Computed values

[HSE06 hybrid DFT] Ag₂CuSnSe₄ (100) surface in I4̄, 14.7 Å thick layer: computed band gap = 0.00 eV
[PBE0] BaSrSnO₄ in Cmc2₁: computed band gap = 5.12 eV